When KCO2N5 (space group P21/c) is calculated with DFT-r2SCAN, the field gradient Vzz (K) is -2.02 ×10²¹ V/m², the field gradient's asymmetry (K) is 0.80, the quadrupole coupling size (K) is 2.95 MHz, the highest NQR line (K) is 1.63 MHz, the field gradient Vzz (C) is 1.64 ×10²¹ V/m² and the field gradient's asymmetry (C) is 0.05.
When Al3 Au2 Sr3 (space group Cmcm, no. 63) is calculated with DFT-r2SCAN, the interband ε2 (0.5 eV) is 69, the interband ε2 (0.75 eV) is 42, the interband ε2 (1 eV) is 30, the interband ε2 (1.25 eV) is 21, the interband ε2 (1.5 eV) is 16 and the interband ε2 (2 eV) is 10.
We ran DFT-r2SCAN on Ga1 In2 Y2 (space group C2/m, no. 12) and found that its electrons per atom (filled shells, Y 4d) is 2.0, its band centre from the Fermi level (filled shells, Y 4d) is -1.69 eV, its electrons per atom (filled shells, In 5s) is 1.1, its band centre from the Fermi level (filled shells, In 5s) is -5.80 eV, its electrons per atom (filled shells, In 5p) is 2.2 and its band centre from the Fermi level (filled shells, In 5p) is -2.42 eV.
We ran r2SCAN+rVV10 on C6H7N2NaO6 (space group P-1, no. 2) and found that its hole mass (at 16° from [1−11]) is 8.5 m_e, its hole mass (at 22° from the normal to the bc plane) is 27 m_e and its hole mass (at 10° from [011]) is 32 m_e.